gas-phase dissociative ionization e⁻ + In(C5Me5)Me → InMe⁺ + C5Me5 + 2 e⁻ / B2GP-PLYP-D3(BJ)//ωB97X-D3(BJ) (remark: not checked against measurements) / E$_{th}$ (thermochemical, 0 K) 8.44 eV
gas-phase dissociative ionization e⁻ + GeCl3(OiPr) → GeCl3⁺ + OiPr + 2 e⁻ / r²SCAN-D4//ωB97X-D3(BJ) (remark: not checked against measurements) / E$_{th}$ (thermochemical, 0 K) 12.05 eV